Formula & System & Method & Remark & Result \\
\hline
TiBr on Si-terminated C54-TiSi$_{2}$(111) & - & rev-vdW-DF2 & this method missed its lab check & formation energy with Ti(s), HBr(g) and H$_{2}$(g) as reference states -2.45 eV \\
Ta(CH3OH)(CH3O)2N adsorbed on N-terminated ε-TaN(10-11) & - & optB88-vdW//rev-vdW-DF2 & the same calculation in rev-vdW-DF2 missed its lab check & formation energy (reference states: Ta(s), CH$_{4}$(g), H$_{2}$O(g), NH$_{3}$(g), H$_{2}$(g)) -3.14 eV \\
Ir(cyclo[CH2CHCHCHCHCH])(EtCp) adsorbed on Ir(111) & - & optB88-vdW//rev-vdW-DF2 & the same calculation in rev-vdW-DF2 missed its lab check & formation energy with Ir(s), CH$_{4}$(g) and H$_{2}$(g) as reference states 10.76 eV \\
one added water molecule (whole or as two hydroxyls) in amorphous InGaZnO4 & at a site beside a void where it rests at charge 0 as two hydroxyls, with O bonded to Zn at 2.09 Å, In at 2.16 Å, In at 2.56 Å, and O bonded to In at 2.16 Å, In at 2.18 Å, Fermi level at the conduction band minimum, against water vapour & r²SCAN & a learned potential made the glass; not checked against measurements, and a related check on crystals missed; without dispersion; one site in one model & formation energy of the defect in the 0 charge state -1.07 eV \\